Calculated properties

Within DFT (PBEsol), the band of the C-C stretch of CH bonded to two C and Hf (the lower in wavenumber of 2 such; one mode per cell) at the reacting site after the step O-Hf(C5H5)(NMe2)(OH)* + H2O → O-Hf(C5H5)(OH)2* + HNMe2 (earlier: HfCp(NMe2)3 binds at O-H and loses NMe2 as HNMe2, then H2O replaces the grafted group's NMe2 with OH, releasing HNMe2) on OH-terminated α-cristobalite SiO2(101) with 4.9 single Si-OH groups per nm² (1.6 nm² cell) (remark: not checked against measurements; the product may have lower forms; rough, from few k-points) is found to have an infrared intensity per cell, sum of the two in-plane polarizations of 0.2 km/mol.
The band of the Si-H stretch of SiH bonded to three Si (4 modes per cell) at the reacting site after the step SnCl4(g) → SnCl3* + Cl* (at two bonded surface atoms (bare Si and bare Si)) on otherwise H-terminated Si(110) (1.3 nm² cell) was studied in rev-vdW-DF2 (remark: not checked against measurements; the product may have lower forms), where its IR intensity per cell with the field normal to the surface equals 11 km/mol.